First-principles data

## diamond cubic silicon (space group Fd3̄m, cubic), As substitutional paired with a native Si interstitial, total magnetic moment 0 μB for q = +1 and 1 μB for q = 0
HISS results
remark: it has rearranged away from the named sites; such values missed their lab check
vertical emission energy if radiative (electron capture at charge +1): 0.51 eV
vertical photoionization energy (electron release from charge 0): 1.25 eV
vertical emission energy if radiative (hole capture at charge 0): 0.17 eV
vertical photoionization energy (hole release from charge +1): 0.91 eV

## bcc Mo Σ5 (001) twist grain boundary containing Au, most energetically favourable site, 1 impurity atom per 0.99 nm²
DFT-r2SCAN results
shortest Au-Mo distance from the solute: 2.58 Å
Bader charge of the Au solute: -1.17 e
Voronoi volume of the Au solute: 17.0 Å³

## Zn and Hf co-doped wurtzite GaN (8.33% and 8.33% of cation sites, respectively), (0001) growth plane, +2% biaxial strain, disorder represented by a single quasi-random Ga₄₀Zn₄Hf₄N₄₈ supercell
r²SCAN+rVV10 results
remark: the same calculation in HSE06 missed its lab check
calculated band gap (counting any defect levels): 1.85 eV

## amorphous In-Ga oxide (In:Ga = 1:5), O atom (bonded to 1 In and 2 Ga; 2.72 Å from the defect) at interstitial H (charge -1; as H on metal; nearest metals Ga at 1.6 Å, In at 2.3 Å, Ga at 3.0 Å, In at 3.1 Å and Ga at 3.2 Å)
DFT-r2SCAN results
remark: such values missed their lab check; a learned potential made the glass; usually not the lowest form at this charge
quadrupole coupling C_Q of ¹⁷O: 5.74 MHz
field-gradient asymmetry η: 0.34

## CH₂NH₂ adsorbed on Al/Cu-terminated θ-CuAl₂ (101) slab
rev-vdW-DF2 results
shortest bond from adsorbate C to surface Al: 2.04 Å
shortest bond from adsorbate N to surface Al: 2.09 Å
C-H bond length within the adsorbate: 1.10 Å
C-N bond length within the adsorbate: 1.50 Å
N-H bond length within the adsorbate: 1.03 Å

## surface reaction RhH(PF₃)₄_ads → Rh(PF₃)₄_ads + H_ads on Rh(111) with 7.6 × 10¹⁴ cm⁻² of preadsorbed O, simulation cell of 1.57 nm² in the surface plane
harmonic transition-state theory on rev-vdW-DF2 results
remark: this method missed its lab check on clean surfaces' barriers; the layer has a lower arrangement that the search missed; the search may have missed a lower arrangement of the layer; may be too fast, as any rise to the separated fragments isn't counted
log10 of the reaction probability per collision from the gas (300 °C, if the layer doesn't block it): -8.3

## AlH(CH₃)₂(ad) → Al(CH₃)₂(ad) + H(ad) on Al/Sc-terminated Al₃Sc(111) precovered with 10.3 × 10¹⁴ Sc atoms/cm², simulation cell of 1.16 nm² in the surface plane
rev-vdW-DF2 results
remark: this method missed its lab check on clean surfaces' barriers
energy of the transition state relative to the gas-phase reactant: -2.53 eV

## polar orthorhombic (Pca21) HfO₂ with C on 3.12% of the anion sites and compensating vacancies on 3.12% of the O sites, cell and ions relaxed to zero stress, Hf₃₂C₂O₆₀ cell, single-domain state, 1 along the long axis, 3 along P measured from the fluorite phase
DFT-PBEsol results
remark: not checked against measurements
elastic constant C11: 386 GPa
elastic constant C22: 380 GPa
elastic constant C33: 378 GPa
elastic constant C23: 130 GPa
elastic constant C13: 122 GPa
elastic constant C12: 155 GPa